| formula | system | functional | remark | result |
|---|---|---|---|---|
| amorphous In-Ga-Zn oxide (In:Ga:Zn = 2:1:1) | O atom (neighbours Zn at 1.89 Å (which has 4 O), Zn at 1.96 Å (4 O), In at 2.09 Å (5 O), Zn at 2.19 Å (5 O); 2.5 Å from the defect) at an O vacancy (charge +2; the missing O was bonded to 3 In and 1 Zn; nearest metals In at 2.1 Å, In at 2.4 Å, Zn at 2.5 Å, In at 2.8 Å and Zn at 3.1 Å) | r²SCAN with half a core hole | such values missed their lab check; a learned potential made the glass; includes a lasting rearrangement of the glass | O K-edge XAS onset shift vs. the same atom in the defect-free structure -0.51 eV; ΔE_centroid (O K-edge XAS, relative to the same atom without the defect) 0.10 eV |
| amorphous InGaZnO4 (cooled at 3 K/ps) | O atom (neighbours Zn at 1.99 Å (which has 4 O), Zn at 2.00 Å (4 O), Ga at 2.06 Å (5 O), In at 2.25 Å (5 O); 2.3 Å from the defect) at an O vacancy (charge +2; the missing O was bonded to 1 In, 1 Ga and 2 Zn; nearest metals Zn at 1.8 Å, Zn at 1.8 Å, Ga at 2.7 Å, In at 3.0 Å and Zn at 3.0 Å) | r²SCAN with a full core hole | such values missed their lab check; a learned potential made the glass; includes a lasting rearrangement of the glass | O K-edge XAS onset shift vs. the same atom in the defect-free structure -0.05 eV; ΔE_centroid (O K-edge XAS, relative to the same atom without the defect) -0.20 eV |
| a-InGaZnO (In:Ga:Zn = 10:1:1) | O atom (neighbours In at 2.15 Å (which has 6 O), In at 2.22 Å (6 O), In at 2.26 Å (6 O), In at 2.34 Å (5 O); 3.87 Å from the defect) at an O vacancy (charge +2; the missing O was bonded to 3 In and 1 Zn; nearest metals In at 2.5 Å, In at 2.5 Å, In at 2.6 Å, Zn at 2.7 Å and In at 3.3 Å) | r²SCAN with a full core hole | such values missed their lab check; a learned potential made the glass | O K-edge XAS onset shift vs. the same atom in the defect-free structure 0.06 eV; ΔE_centroid (O K-edge XAS, relative to the same atom without the defect) -0.01 eV |
| a-InGaZnO (In:Ga:Zn = 5:1:6) | O atom (neighbours Zn at 1.96 Å (which has 3 O), Zn at 1.97 Å (4 O), In at 2.11 Å (5 O), In at 2.16 Å (5 O); 2.71 Å from the defect) at an O vacancy (charge 0; the missing O was bonded to 2 In and 2 Zn; nearest metals Zn at 1.7 Å, In at 1.8 Å, In at 2.0 Å, Zn at 2.4 Å and Zn at 3.1 Å) | LAK with a full core hole on r²SCAN geometries | such values missed their lab check; a learned potential made the glass | O K-edge XAS onset shift vs. the same atom in the defect-free structure -0.01 eV; ΔE_centroid (O K-edge XAS, relative to the same atom without the defect) -0.08 eV |
| amorphous ternary oxide containing indium and zinc in a mole ratio of 1 to 1 | O atom (of those within 4 Å) whose 1s level changes most at an O vacancy (charge 0) | r²SCAN with half a core hole | such values missed their lab check; a learned potential made the glass; some sites may ionize in a larger cell; some sites aren't minima in HSE06; some sites include a lasting rearrangement of the glass | mean change in the oxygen K-edge X-ray absorption onset energy of the same atom on introducing the defect (15 sites) -0.37 eV; ΔE_onset (O K-edge XAS, same atom with defect minus without, min over 15 sites) -1.02 eV; change in onset energy of an atom's O K-edge absorption on introducing the defect, highest of 15 sites 0.30 eV; variability (1 SD) of the O K-edge absorption threshold shift across 15 sites 0.32 eV; O K-edge XANES onset energy shift with respect to the same atom in the defect-free host, averaged over the 5 sites where the absorber is bonded to 2 In and 2 Zn -0.50 eV; O K-edge XANES onset energy shift with respect to the same atom in the defect-free host, averaged over the 5 sites where the absorber is bonded to 1 In and 3 Zn -0.05 eV |
| amorphous ternary oxide containing indium and gallium in a mole ratio of 3 to 1 | O atom (of a hydroxyl; neighbours Ga at 1.92 Å (which has 5 O), In at 2.14 Å (6 O), In at 2.25 Å (6 O); H at 1.021 Å; 1.02 Å from the defect) at interstitial H (charge +1; as a hydroxyl; nearest metals Ga at 2.4 Å, In at 2.5 Å, Ga at 2.5 Å, In at 2.5 Å and In at 2.6 Å) | LAK with a full core hole on r²SCAN geometries | such values missed their lab check; a learned potential made the glass; the structure isn't a minimum in HSE06 | O K-edge XAS onset shift vs. the same atom in the defect-free structure 2.08 eV; ΔE_centroid (O K-edge XAS, relative to the same atom without the defect) 1.01 eV |
| a-InGaZnO (In:Ga:Zn = 1:3:2) | O atom (neighbours Ga at 1.96 Å (which has 5 O), Zn at 1.97 Å (4 O), Zn at 1.98 Å (5 O), Zn at 2.06 Å (4 O); 3.55 Å from the defect) at an O vacancy (charge 0; the missing O was bonded to 1 In, 1 Ga and 2 Zn; nearest metals Ga at 1.4 Å, Zn at 1.4 Å, In at 2.5 Å, Zn at 2.7 Å and Zn at 3.4 Å) | LAK with a full core hole on r²SCAN geometries | such values missed their lab check; a learned potential made the glass | O K-edge XAS onset shift vs. the same atom in the defect-free structure -0.02 eV; ΔE_centroid (O K-edge XAS, relative to the same atom without the defect) 0.12 eV |
| a-InGaZnO (In:Ga:Zn = 1:1:2) | O atom (neighbours Ga at 1.78 Å (which has 3 O), Zn at 1.96 Å (4 O), Zn at 2.02 Å (4 O); 3.41 Å from the defect) at an O vacancy (charge +2; the missing O was bonded to 1 In, 1 Ga and 2 Zn; nearest metals Zn at 2.4 Å, In at 2.5 Å, Zn at 2.7 Å, Zn at 2.9 Å and Ga at 3.0 Å) | r²SCAN with a full core hole | such values missed their lab check; a learned potential made the glass; includes a lasting rearrangement of the glass | O K-edge XAS onset shift vs. the same atom in the defect-free structure -1.05 eV; ΔE_centroid (O K-edge XAS, relative to the same atom without the defect) -0.14 eV |
| a-InGaZnO (In:Ga:Zn = 4:1:1) | O atom (neighbours In at 2.06 Å (which has 5 O), In at 2.12 Å (5 O), In at 2.14 Å (5 O); 2.24 Å from the defect) at an O vacancy (charge +2; the missing O was bonded to 4 In; nearest metals In at 2.3 Å, In at 2.3 Å, In at 2.5 Å, In at 2.6 Å and Ga at 3.7 Å) | r²SCAN with a full core hole | such values missed their lab check; a learned potential made the glass | O K-edge XAS onset shift vs. the same atom in the defect-free structure 0.00 eV; ΔE_centroid (O K-edge XAS, relative to the same atom without the defect) -0.15 eV |
| amorphous In-Ga oxide (In:Ga = 1:1) | O atom (of a hydroxyl; neighbours Ga at 1.90 Å (which has 4 O), In at 2.28 Å (6 O), In at 2.56 Å (7 O); H at 0.979 Å; 0.98 Å from the defect) at interstitial H (charge +1; as a hydroxyl; nearest metals Ga at 2.4 Å, In at 2.7 Å, Ga at 3.0 Å, Ga at 3.0 Å and In at 3.1 Å) | LAK with a full core hole on r²SCAN geometries | such values missed their lab check; a learned potential made the glass | O K-edge XAS onset shift vs. the same atom in the defect-free structure 1.86 eV; ΔE_centroid (O K-edge XAS, relative to the same atom without the defect) 1.25 eV |
| amorphous In-Ga-Zn oxide (In:Ga:Zn = 2:1:2) | O atom (neighbours Zn at 2.03 Å (which has 4 O), In at 2.09 Å (5 O), In at 2.12 Å (5 O), In at 2.34 Å (6 O); 2.43 Å from the defect) at an O vacancy (charge +2; the missing O was bonded to 2 In and 2 Zn; nearest metals In at 2.4 Å, Zn at 2.7 Å, In at 2.8 Å, Zn at 3.2 Å and In at 3.6 Å) | r²SCAN with half a core hole | such values missed their lab check; a learned potential made the glass; includes a lasting rearrangement of the glass | O K-edge XAS onset shift vs. the same atom in the defect-free structure -0.36 eV; ΔE_centroid (O K-edge XAS, relative to the same atom without the defect) -0.10 eV |
| a-InGaZnO (In:Ga:Zn = 1:2:1) | O atom (of a hydroxyl; neighbours Zn at 1.99 Å (which has 4 O), Zn at 2.03 Å (4 O), Zn at 2.09 Å (4 O); H at 0.967 Å; 0.97 Å from the defect) at interstitial H (charge +1; as a hydroxyl; nearest metals Zn at 2.5 Å, Zn at 2.5 Å, Zn at 2.5 Å, Ga at 3.2 Å and Ga at 3.2 Å) | r²SCAN with half a core hole | such values missed their lab check; a learned potential made the glass | O K-edge XAS onset shift vs. the same atom in the defect-free structure 1.89 eV; ΔE_centroid (O K-edge XAS, relative to the same atom without the defect) 1.10 eV |
| amorphous In-Ga-Zn oxide (In:Ga:Zn = 5:1:3) | O atom (neighbours Ga at 1.87 Å (which has 4 O), Zn at 1.88 Å (3 O), Zn at 1.91 Å (4 O); 2.86 Å from the defect) at an O vacancy (charge +2; the missing O was bonded to 2 In and 2 Zn; nearest metals In at 2.4 Å, Zn at 2.5 Å, Zn at 2.5 Å, In at 2.7 Å and Zn at 3.0 Å) | r²SCAN with a full core hole | such values missed their lab check; a learned potential made the glass | O K-edge XAS onset shift vs. the same atom in the defect-free structure -0.11 eV; ΔE_centroid (O K-edge XAS, relative to the same atom without the defect) 0.03 eV |
| amorphous In-Ga-Zn oxide (In:Ga:Zn = 3:1:1) | O atom (of a hydroxyl; neighbours Ga at 2.04 Å (which has 5 O), In at 2.28 Å (5 O), In at 2.34 Å (6 O); H at 0.979 Å; 0.98 Å from the defect) at interstitial H (charge +1; as a hydroxyl; nearest metals Ga at 2.5 Å, Zn at 2.6 Å, In at 2.7 Å, In at 2.9 Å and In at 3.1 Å) | r²SCAN with half a core hole | such values missed their lab check; a learned potential made the glass | O K-edge XAS onset shift vs. the same atom in the defect-free structure 1.99 eV; ΔE_centroid (O K-edge XAS, relative to the same atom without the defect) 1.23 eV |
| Ga2O3 in the amorphous phase | O atom (neighbours Ga at 1.82 Å (which has 4 O), Ga at 1.91 Å (5 O), Ga at 1.93 Å (5 O); 2.64 Å from the defect) at an O vacancy (charge +2; the missing O was bonded to 3 Ga; nearest metals Ga at 2.6 Å, Ga at 2.8 Å, Ga at 2.8 Å, Ga at 3.0 Å and Ga at 3.2 Å) | r²SCAN with half a core hole | such values missed their lab check; a learned potential made the glass | O K-edge XAS onset shift vs. the same atom in the defect-free structure -0.43 eV; ΔE_centroid (O K-edge XAS, relative to the same atom without the defect) -0.40 eV |
| a-InGaZnO (In:Ga:Zn = 3:1:2) | O atom (of a hydroxyl; neighbours In at 2.32 Å (which has 6 O), In at 2.34 Å (6 O), In at 2.36 Å (6 O); H at 0.972 Å; 0.97 Å from the defect) at interstitial H (charge +1; as a hydroxyl; nearest metals In at 2.6 Å, In at 2.6 Å, In at 2.7 Å, In at 3.1 Å and In at 3.3 Å) | r²SCAN with a full core hole | such values missed their lab check; a learned potential made the glass | O K-edge XAS onset shift vs. the same atom in the defect-free structure 2.30 eV; ΔE_centroid (O K-edge XAS, relative to the same atom without the defect) 0.81 eV |
| a-InGaZnO (In:Ga:Zn = 1:3:6) | O atom (of those within 4 Å) whose 1s level changes most at an O vacancy (charge +2) | r²SCAN with a full core hole | such values missed their lab check; a learned potential made the glass; some sites aren't minima in HSE06; some sites include a lasting rearrangement of the glass | O K-edge XANES onset energy shift with respect to the same atom in the defect-free host, averaged over the 3 sites where the absorber is bonded to 2 Ga and 1 Zn -0.21 eV; shift of the onset of the O K-edge absorption (relative to the same atom without the defect, mean over the 3 sites where it's bonded to 1 In, 1 Ga and 1 Zn) -0.17 eV; shift of the onset of the O K-edge absorption (relative to the same atom without the defect, mean over the 4 sites where it's bonded to 1 In, 1 Ga and 2 Zn) -0.04 eV; 17-site average of the O K-edge NEXAFS centroid shift with respect to the same atom in the defect-free cell -0.01 eV; defect-induced shift of the O K-edge XAS centroid for the same atom (lowest of 17 sites) -0.49 eV; O K-edge absorption centroid shift relative to the same atom without the defect, maximum over 17 sites 0.38 eV |
| a-InGaZnO (In:Ga:Zn = 4:2:3) | O atom (neighbours Zn at 1.94 Å (which has 4 O), Ga at 2.06 Å (5 O), Zn at 2.12 Å (5 O), In at 2.30 Å (5 O); 3.25 Å from the defect) at an O vacancy (charge 0; the missing O was bonded to 3 In and 1 Zn; nearest metals In at 1.8 Å, Zn at 1.8 Å, In at 2.5 Å, In at 3.1 Å and Zn at 3.6 Å) | LAK with a full core hole on r²SCAN geometries | such values missed their lab check; a learned potential made the glass | O K-edge XAS onset shift vs. the same atom in the defect-free structure 0.17 eV; ΔE_centroid (O K-edge XAS, relative to the same atom without the defect) -0.04 eV |
| amorphous In2O3 | O atom (of a hydroxyl; neighbours In at 2.27 Å (which has 6 O), In at 2.33 Å (6 O); H at 0.978 Å; 0.98 Å from the defect) at interstitial H (charge +1; as a hydroxyl; nearest metals In at 2.6 Å, In at 2.8 Å, In at 2.9 Å, In at 3.2 Å and In at 3.3 Å) | r²SCAN with a full core hole | such values missed their lab check; a learned potential made the glass | O K-edge XAS onset shift vs. the same atom in the defect-free structure 2.19 eV; ΔE_centroid (O K-edge XAS, relative to the same atom without the defect) 0.60 eV |